At the r2SCAN+rVV10 shifted to the HSE06 gap level, RbAuPaTe3 (Cmcm) shows a long-wavelength refractive index of 2.70, an ε∞ of 7.28, a n(589 nm) of 3.00, a birefringence Δn at long wavelengths of 0.273, a 589 nm birefringence of 0.433 and a threshold energy for direct absorption of 1 per micrometer of 1.78 eV.

At the r2SCAN+rVV10 shifted to the HSE06 gap level, Cs4 Ge1 S4 (P42/nmc, #137) shows a long-wavelength refractive index of 1.92, an ε∞ of 3.69, a n(589 nm) of 1.98, a birefringence Δn at long wavelengths of 0.009, a 589 nm birefringence of 0.009 and a constringence of 21.

At the r2SCAN+rVV10 shifted to the HSE06 gap level, C7H8BiBr3Te (P21/c, #14) shows a long-wavelength refractive index of 2.10, an ε∞ of 4.42, a n(589 nm) of 2.23, a birefringence Δn at long wavelengths of 0.087, a 589 nm birefringence of 0.167 and a constringence of 10.

According to r2SCAN+rVV10 shifted to the HSE06 gap, K4BeAs2 (R-3m) has a long-wavelength refractive index of 2.18, an ε∞ of 4.76, a n(589 nm) of 2.50, a birefringence Δn at long wavelengths of 0.335, a 589 nm birefringence of 0.540 and a threshold energy for direct absorption of 1 per micrometer of 2.42 eV.

At the r2SCAN+rVV10 shifted to the HSE06 gap level, Rb2PuCl6 (P63mc) shows a long-wavelength refractive index of 1.76, an ε∞ of 3.09, a n(589 nm) of 1.80, a birefringence Δn at long wavelengths of 0.037, a 589 nm birefringence of 0.046 and a constringence of 20.

At the r2SCAN+rVV10 shifted to the HSE06 gap level, C24H20N4 (I-42m, #121) shows a long-wavelength refractive index of 1.82, an ε∞ of 3.33, a n(589 nm) of 1.88, a birefringence Δn at long wavelengths of 0.351, a 589 nm birefringence of 0.408 and a constringence of 19.

At the r2SCAN shifted to the HSE06 gap level, Cr1 Mg1 N4 Zn2 (Pmn21, #31) shows a long-wavelength refractive index of 2.74, an ε∞ of 7.49, a n(589 nm) of 3.09, a birefringence Δn at long wavelengths of 0.122, a 589 nm birefringence of 0.206 and a threshold energy for direct absorption of 1 per micrometer of 2.64 eV.

According to r2SCAN+rVV10 shifted to the HSE06 gap, Ag1 Ga1 P2 S6 (Pbca, #61) has a long-wavelength refractive index of 2.37, an ε∞ of 5.60, a n(589 nm) of 2.48, a birefringence Δn at long wavelengths of 0.141, a 589 nm birefringence of 0.165 and a constringence of 16.